Computed values

N vacancy near the interface of SiO2 on Si3N4, distance to interface 1 = 4.6 Å, in a-Si3N4, Si coordination number 3; hybrid DFT (HSE06) (remark: one site in one model; not converged with the cell's size; this method missed its lab check; includes rebonding); ε_vert(0→+1) − E_VBM(a-Si3N4) 1.08 eV; reorganization energy in the final charge state, q = 0 → +1 1.77 eV; mass-weighted displacement ΔQ between charge states +1 and 0 13.5 amu^½ Å